1. amorphous In-Zn mixed oxide with a molar In-to-Zn ratio of 1:2, O atom (bonded to 2 In and 1 Zn; to 2 In and 2 Zn without the defect; 2.64 Å from the defect) at interstitial H (charge -1; as H on metal; nearest metals Zn at 1.7 Å, In at 2.0 Å, Zn at 2.7 Å, In at 2.8 Å and Zn at 2.9 Å): HSE06 on r2SCAN geometries (remark: such values missed their lab check; a learned potential made the glass; usually not the lowest form at this charge; includes a lasting rearrangement of the glass; the sign means little, as η is near 1) quadrupole coupling C_Q of ¹⁷O 4.45 MHz
2. amorphous In-Ga oxide (In:Ga = 2:1), O atom (bonded to 2 In and 1 Ga; 2.86 Å from the defect) at interstitial H (charge +1; as a hydroxyl; nearest metals Ga at 2.4 Å, In at 2.6 Å, Ga at 2.8 Å, Ga at 2.9 Å and In at 3.0 Å): LAK on r2SCAN geometries (remark: such values missed their lab check; a learned potential made the glass) quadrupole coupling C_Q of ¹⁷O 4.54 MHz
3. amorphous In-Ga mixed oxide with a molar In-to-Ga ratio of 1:2, O atom (bonded to 3 In and 1 Ga; 3.14 Å from the defect) at an O vacancy holding two H (charge +2; as one H on metal and a hydroxyl; the missing O was bonded to 2 Ga; nearest metals Ga at 1.8 Å, Ga at 2.0 Å, Ga at 2.7 Å, In at 3.3 Å and In at 3.5 Å): HSE06 on r2SCAN geometries (remark: such values missed their lab check; a learned potential made the glass) quadrupole coupling C_Q of ¹⁷O 1.55 MHz
4. amorphous multicomponent oxide with In, Ga and Zn cations in a mole ratio of 2:3:1, O atom (neighbours Ga at 1.89 Å (which has 4 O), In at 2.08 Å (6 O), In at 2.12 Å (6 O); 3.74 Å from the defect) at interstitial H (charge -1; as H on metal; nearest metals Ga at 1.9 Å, Ga at 2.0 Å, In at 2.0 Å, Zn at 2.6 Å and In at 3.3 Å): HSE06 on r2SCAN geometries (remark: such values missed their lab check; a learned potential made the glass; usually not the lowest form at this charge) quadrupole coupling C_Q of ¹⁷O 4.58 MHz, field-gradient asymmetry η 0.39
5. amorphous Ga-Zn mixed oxide with a molar Ga-to-Zn ratio of 2:1, O atom (of a hydroxyl; neighbours Ga at 1.85 Å (which has 4 O), Ga at 1.90 Å (4 O); H at 0.996 Å; 1.0 Å from the defect) at interstitial H (charge -1; as a hydroxyl; nearest metals Ga at 2.4 Å, Ga at 2.4 Å, Ga at 2.6 Å, Ga at 2.9 Å and Ga at 3.0 Å): HSE06 on r2SCAN geometries (remark: such values missed their lab check; a learned potential made the glass; metals trap two of the electrons; includes a lasting rearrangement of the glass; the sign means little, as η is near 1) quadrupole coupling C_Q of ¹⁷O 6.11 MHz, field-gradient asymmetry η 0.75
6. amorphous In-Ga mixed oxide with a molar In-to-Ga ratio of 1:5, O atom (bonded to 3 Ga at 1.91 to 1.94 Å), pristine, quenched model 8: r2SCAN (remark: such values missed their lab check; a learned potential made the glass) quadrupole coupling C_Q of ¹⁷O 4.26 MHz, field-gradient asymmetry η 0.79
7. amorphous Ga-Zn oxide (Ga:Zn = 1:1), O atom (bonded to 3 Ga at 1.89 Å), defect-free, quenched sample 5: HSE06 on r2SCAN geometries (remark: such values missed their lab check; a learned potential made the glass) quadrupole coupling C_Q of ¹⁷O 4.90 MHz
8. amorphous multicomponent oxide with In, Ga and Zn cations in a mole ratio of 1:3:2, O atom (bonded to 2 Ga and 1 Zn; 2.62 Å from the defect) at interstitial H (charge -1; as H on metal; nearest metals Ga at 1.8 Å, Zn at 1.8 Å, Zn at 2.8 Å, In at 2.9 Å and Ga at 3.1 Å): r2SCAN (remark: such values missed their lab check; a learned potential made the glass; usually not the lowest form at this charge) quadrupole coupling C_Q of ¹⁷O 4.71 MHz, field-gradient asymmetry η 0.43
9. amorphous Ga-Zn mixed oxide with a molar Ga-to-Zn ratio of 5:1, O atom (bonded to 3 Ga; to 4 Ga without the defect; 2.64 Å from the defect) at an O vacancy holding two H (charge +2; as one H on metal and a hydroxyl; the missing O was bonded to 3 Ga; nearest metals Ga at 1.6 Å, Ga at 2.6 Å, Ga at 3.0 Å, Ga at 3.3 Å and Ga at 3.3 Å): r2SCAN (remark: such values missed their lab check; a learned potential made the glass) quadrupole coupling C_Q of ¹⁷O 3.78 MHz, field-gradient asymmetry η 0.35
10. amorphous multicomponent oxide with In, Ga and Zn cations in a mole ratio of 3:1:1, O atom (bonded to 2 In, 1 Ga and 1 Zn; 3.22 Å from the defect) at an O vacancy holding one H (charge +1; as H on metal; the missing O was bonded to 3 In and 1 Zn; nearest metals In at 2.1 Å, In at 2.2 Å, Zn at 2.6 Å, In at 2.7 Å and Zn at 2.9 Å): LAK on r2SCAN geometries (remark: such values missed their lab check; a learned potential made the glass) quadrupole coupling C_Q of ¹⁷O -1.98 MHz
11. amorphous multicomponent oxide with In, Ga and Zn cations in a mole ratio of 5:1:6, O atom (bonded to 1 In, 1 Ga and 2 Zn; to 1 In, 1 Ga and 1 Zn without the defect; 2.16 Å from the defect) at an O vacancy (charge +2; the missing O was bonded to 4 Zn; nearest metals Zn at 2.0 Å, Zn at 2.1 Å, Zn at 2.1 Å, Zn at 2.3 Å and Ga at 3.3 Å): r2SCAN (remark: such values missed their lab check; a learned potential made the glass) quadrupole coupling C_Q of ¹⁷O 3.88 MHz, field-gradient asymmetry η 0.51
12. amorphous multicomponent oxide with In, Ga and Zn cations in a mole ratio of 2:1:3, O atom (bonded to 1 In and 2 Zn at 1.88 to 2.06 Å), pristine, quenched model 3: r2SCAN (remark: such values missed their lab check; a learned potential made the glass) quadrupole coupling C_Q of ¹⁷O 5.20 MHz, field-gradient asymmetry η 0.69